DFT results

SCAN+rVV10 predicts that BaRhIrSi2 (I-4m2) has a volume of 20 Å³/atom.